Formula	Symmetry	System	Functional	Remark	Result
VMo$_{2}$CrO$_{6}$ (vanadium molybdenum chromium oxide)	R3, #146	Nb dopant on a Cr site, on 1 of 4 sublattice sites	HSE06 hybrid DFT	doubtful: the cells may be in different spin or electronic states, so their differences needn't come from the stated change	total spin magnetic moment of the cell 3 Bohr magnetons; max. atomic spin moment m$_{s}$ 2.396 Bohr magnetons
Ru$_{2}$O$_{5}$ (ruthenium oxide)	C2/c, #15	Cl dopant on an O site (site 3 of 3), on 1 of 20 sublattice sites	mBEEF	-	density of states N(E) averaged over approximately E$_{F}$ ± 0.4 eV 0.630 states/eV per atom